According to r2SCAN meta-GGA, Co$_{2}$Si$_{3}$ (Pcca) has a magnetization M of 0.00 Bohr magnetons per atom.

At the r2SCAN meta-GGA level, Al$_{3}$Mn (Pm$\bar{3}$m) shows a magnetization M of 0.00 Bohr magnetons per atom.

According to r2SCAN+U, O$_{2}$PdTi (Cmcm) (remark: the magnetic order is undecided) has a magnetization M of 0.09 Bohr magnetons per atom.

According to r2SCAN meta-GGA, Au$_{3}$F$_{4}$IrO (P$\bar{1}$) has a magnetization M of 0.01 Bohr magnetons per atom.

According to r2SCAN meta-GGA, NbNi$_{2}$Si (Pmn2$_{1}$) has a magnetization M of 0.00 Bohr magnetons per atom.

According to r2SCAN+rVV10, AgBiCs$_{2}$ (Cmcm) has a magnetization M of 0.00 Bohr magnetons per atom.

According to r2SCAN+rVV10, CoGaSe$_{3}$ (Pmc2$_{1}$) has a magnetization M of 0.00 Bohr magnetons per atom.

At the r2SCAN+rVV10 level, B$_{3}$FH$_{4}$Mg$_{4}$O$_{6}$ (P2$_{1}$/c) shows a magnetization M of 0.00 Bohr magnetons per atom.